Simulation summary

## Pt3Ta2Se8 [Pbam, No. 55], biaxially strained by -1% in the (001) plane
PBE0@PBE results
computed direct gap E_g,dir: 1.921 eV